| compound | symmetry | system | functional | remark | result |
|---|---|---|---|---|---|
| HgLiCsSe₂ | No. 119 | Co-for-Li substitution, substitution level 1/5 | PBEsol+SOC | doubtful: the moment doesn't fit the electron count, so bands are partly filled on this k-mesh | net spin moment of the cell 2.708 μB; largest spin moment on one atom 2.100 μB; largest orbital moment on one atom, in size 0.264 μB |
| Ga2Sn2Bi | I4/mmm | (101) surface, 7.5 Å film | r2SCAN | - | calculated band gap 0.00 eV |
| Al₄ScY₃ | No. 229 | - | WC | - | density of states within about 0.4 eV of the Fermi level 0.490 states/eV per atom |
| Al₂Ga₄PAs₅ | No. 1 | neutral interstitial H, 24 atoms per supercell, pure elements as reference | PBEsol | - | formation energy 1.54 eV |
| Ta₅Ti | No. 11 | - | EAM (force field) | - | volume 17.9 Å³ per atom |
| SnZr₃Te₈ | No. 186 | neutral Sn-on-Te antisite defect (site 4 of 4), 24 atoms per supercell, pure elements as reference | MS-B86bl | doubtful: it includes the strain energy of another functional's geometry | formation energy 0.83 eV |
| Zn₃Cu₄Mg | No. 123 | Ga-for-Zn substitution (site 3 of 3), substitution level 1/12 | BEEF-vdW | doubtful: it includes the strain energy of another functional's geometry | substitution energy 0.00 eV |
| Pt₃Ti₂ | No. 63 | (001) facet, thickness t = 4.6 Å | r2SCAN | - | density of states within about 0.2 eV of the Fermi level 0.712 states/eV per atom |
| Cd₄P₇Te | No. 1 | intermediate pair | r²SCAN+rVV10 | - | interaction energy of the pair (negative for attraction) -0.895 eV |
| AlNi₈Zr₃ | No. 8 | Nb-for-Zr substitution (next to 1 Al, 12 Ni and 3 Zr), substitution level 1/9 | PBEsol | - | density of states within about 0.4 eV of the Fermi level 0.833 states/eV per atom |
| Fe₂EuSi₂ | No. 139 | - | PBEsol | doubtful | volume 15.1 Å³ per atom |
| WNb | - | (111)-oriented film, approximately 7 Å thick, with V on the outermost Nb sites | AM05 | - | calculated band gap 0.00 eV |